HSE06 hybrid DFT run on Cu2SiTe3 (space group Pnnm) finished: average volume per atom = 27.5 Å3/atom